Computed values

Ge1 I6 Tl1 Y1 in P312
functional: SevenNet-l3i5 (machine-learned potential)
bulk modulus K: 12 GPa

Cd8 Cu3 Pt1 in Pm-3m
functional: PET-OMAD-S (machine-learned potential)
bulk modulus K: 75 GPa

Mn3MoRu2 in P4/mmm
functional: PET-OMat-S (machine-learned potential)
bulk modulus K: 183 GPa

Cd1 Cs1 Na1 Te2 in I-4m2
functional: PET-OMAD-S (machine-learned potential)
bulk modulus K: 17 GPa

Ag1 Cu1 Hg1 Se4 Sn1 in I-4
functional: PET-MAD-S 1.6 (machine-learned potential)
bulk modulus K: 52 GPa

Al3 As3 Ga1 P1 in R3m
functional: PET-OMAD-S (machine-learned potential)
bulk modulus K: 69 GPa

O12 P1 Y6 in R-3
functional: DFT (PBEsol)
bulk modulus K: 144 GPa

SnZnS2 in C2
functional: DFT (PBEsol)
bulk modulus K: 50 GPa